Computed values

ScCd<sub>4</sub> (I4/m), under uniaxial strain of -3% in the [001] direction, other dimensions fixed
functional: AM05
remark: doubtful: it includes the strain energy of another functional's geometry
strain energy E<sub>s</sub>: 11.38 meV per atom

Ti<sub>2</sub>ZrNbGe<sub>2</sub>Si<sub>6</sub> (C222), +1.6% equibiaxial strain in (010), other strain components zero
functional: PBEsol
remark: doubtful
strain energy E<sub>s</sub>: 7.686 meV per atom